{"compound": "single interstitial Ru atom in a-Zn2SiO4", "system": "q = 0, cell-to-cell mean", "method": "DFT-r2SCAN", "remark": "a learned potential made the glass; charge or spin leaves the guest in some cells; an electronic state is unsure", "strain energy of the glass (at the transition state of migration) [eV]": 2.79}